1. Ca2Nd2FeNb3O14 in P2/c, #13: r²SCAN (remark: 4f moments left out) largest local moment 3.93 μB, magnetization 0.00 T, energy gain of the FM state over the most stable alternative spin configuration -12 meV per magnetic atom
2. Ag16Hg8MnSn7Se32 in Cm, #8: r²SCAN+rVV10 largest local moment 3.75 μB, magnetization 0.02 T, absolute value of the spin polarization at EF 74 %, energy gain of the FM state over the most stable alternative spin configuration 18 meV per magnetic atom
3. Ba7La16Cu4MgPt4O40 in P1: r²SCAN+U (remark: the magnetic order is undecided) largest local moment 0.63 μB, magnetization 0.04 T, energy gain of the FM state over the most stable alternative spin configuration 0.0 meV per magnetic atom
4. VAs in Cmcm: r²SCAN largest local moment 1.56 μB, magnetization 0.00 T, absolute value of the spin polarization at EF 0.00 %, energy gain of the FM state over the most stable alternative spin configuration -92 meV per magnetic atom
5. GeMoO4 in I41md, #109: r²SCAN+U largest local moment 1.13 μB, magnetization 0.37 T, energy gain of the FM state over the most stable alternative spin configuration 11 meV per magnetic atom
6. B2 TiCo in Pm-3m, #221: r²SCAN+rVV10 largest local moment 1.39 μB, magnetization 0.39 T, absolute value of the spin polarization at EF 66 %, energy gain of the FM state over the most stable alternative spin configuration 83 meV per magnetic atom
7. Ag18Bi5RuSe18 in P1, #1: r²SCAN+rVV10 largest local moment 0.51 μB, magnetization 0.00 T, energy gain of the FM state over the most stable alternative spin configuration -3 meV per magnetic atom
8. Hf15Ti16FeAl16 in P-3m1, #164: r²SCAN largest local moment 3.02 μB, magnetization 0.00 T, absolute value of the spin polarization at EF 0.00 %, energy gain of the FM state over the most stable alternative spin configuration -47 meV per magnetic atom
9. Cs2MnCl4F2 in I4/mmm, #139: r²SCAN+U+rVV10 largest local moment 2.68 μB, magnetization 0.00 T, energy gain of the FM state over the most stable alternative spin configuration -3 meV per magnetic atom
10. V6RuGa in P4/mmm, #123: r²SCAN (remark: the magnetic order is undecided) largest local moment 0.33 μB, magnetization 0.03 T, absolute value of the spin polarization at EF 33 %, energy gain of the FM state over the most stable alternative spin configuration 3 meV per magnetic atom
11. MnFeGaO4 in Imma: r²SCAN+U largest local moment 3.99 μB, magnetization 0.00 T, energy gain of the FM state over the most stable alternative spin configuration -120 meV per magnetic atom [measured: MnFeGaO4 (spinel, Fd-3m): saturation moment per atom = 0.119 μB (quenched)]
12. Y16CuRu15O48 in P-1, #2: r²SCAN (remark: the magnetic order is undecided) largest local moment 0.77 μB, magnetization 0.22 T, absolute value of the spin polarization at EF 100 %, energy gain of the FM state over the most stable alternative spin configuration 0.0 meV per magnetic atom
13. Y31NbAg32 in Im-3m, #229: LDA (remark: the magnetic order is undecided) largest local moment 1.30 μB, magnetization 0.02 T, absolute value of the spin polarization at EF 3 %, energy gain of the FM state over the most stable alternative spin configuration 1 meV per magnetic atom
14. Mn2Rh3Al in Cmmm: r²SCAN largest local moment 3.87 μB, magnetization 0.00 T, absolute value of the spin polarization at EF 0.00 %, energy gain of the FM state over the most stable alternative spin configuration -35 meV per magnetic atom
15. Mo2O5 in Pmmn, #59: r²SCAN+U largest local moment 0.40 μB, magnetization 0.00 T, energy gain of the FM state over the most stable alternative spin configuration -121 meV per magnetic atom
16. Ba2MnO3 in C2/c: HSE largest local moment 3.87 μB, magnetization 0.00 T, energy gain of the FM state over the most stable alternative spin configuration -88 meV per magnetic atom
17. GdVO4 in I41/a: r²SCAN+U largest local moment 6.89 μB, magnetization 0.00 T, energy gain of the FM state over the most stable alternative spin configuration -1 meV per magnetic atom
18. Y5Mo2O12 in C2: r²SCAN+U+rVV10 largest local moment 0.68 μB, magnetization 0.05 T, energy gain of the FM state over the most stable alternative spin configuration 107 meV per magnetic atom
19. Li2NiTiO4 in P2/m, #10: r²SCAN+U largest local moment 1.67 μB, magnetization 0.00 T, energy gain of the FM state over the most stable alternative spin configuration -4 meV per magnetic atom
20. Ac2MnO5 in Pnma, #62: r²SCAN+rVV10 largest local moment 2.40 μB, magnetization 0.00 T, energy gain of the FM state over the most stable alternative spin configuration -13 meV per magnetic atom
21. Mg2VO3 in Immm, #71: HSE largest local moment 2.18 μB, magnetization 0.00 T, energy gain of the FM state over the most stable alternative spin configuration -180 meV per magnetic atom
22. Cu2MnGeTe4 in I-42m: r²SCAN largest local moment 4.34 μB, magnetization 0.00 T, energy gain of the FM state over the most stable alternative spin configuration -13 meV per magnetic atom
23. ScWO4 in P2/c, #13: r²SCAN+U+rVV10 largest local moment 0.40 μB, magnetization 0.00 T, energy gain of the FM state over the most stable alternative spin configuration -11.2 meV per magnetic atom
24. CoPt7 in Fm-3m, #225: r²SCAN largest local moment 2.37 μB, magnetization 0.44 T, absolute value of the spin polarization at EF 14 %, energy gain of the FM state over the most stable alternative spin configuration 38 meV per magnetic atom
25. Sr2RhC2 in P-3m1, #164: r²SCAN (remark: the magnetic order is undecided) largest local moment 0.01 μB, magnetization 0.02 T, absolute value of the spin polarization at EF 18 %
26. antiperovskite MgCo3C in Pm-3m, #221: r²SCAN largest local moment 1.23 μB, magnetization 0.00 T, absolute value of the spin polarization at EF 0.00 %, energy gain of the FM state over the most stable alternative spin configuration -34 meV per magnetic atom
27. Sr8Mn4SnGe7O4S24 in Cm, #8: r²SCAN largest local moment 4.18 μB, magnetization 0.00 T, energy gain of the FM state over the most stable alternative spin configuration -12 meV per magnetic atom
28. Mg24Zn7MnTe32 in P-43m: r²SCAN+rVV10 (remark: the magnetic order is undecided) largest local moment 4.41 μB, magnetization 0.03 T, energy gain of the FM state over the most stable alternative spin configuration 0.0 meV per magnetic atom
29. LuWO4 in P2/c: HSE largest local moment 0.37 μB, magnetization 0.00 T, energy gain of the FM state over the most stable alternative spin configuration -7 meV per magnetic atom
30. CoSn2 in I4/mcm, #140: r²SCAN largest local moment 0.59 μB, magnetization 0.00 T, absolute value of the spin polarization at EF 0.00 %, energy gain of the FM state over the most stable alternative spin configuration -18.3 meV per magnetic atom
31. Ho6CoTe2 in Amm2, #38: r²SCAN (remark: 4f moments left out) largest local moment 1.01 μB, magnetization 0.00 T, absolute value of the spin polarization at EF 0.00 %, energy gain of the FM state over the most stable alternative spin configuration -5 meV per magnetic atom
32. Zr35Ti36NiAl36 in R-3m, #166: r²SCAN (remark: the magnetic order is undecided) largest local moment 0.74 μB, magnetization 0.01 T, absolute value of the spin polarization at EF 3 %